DFT results

Crystal	Space group	System	Method	VBM depth below vacuum [eV]
CdCl2	R-3m	two-dimensional structure, 1 layer	LDA	8.15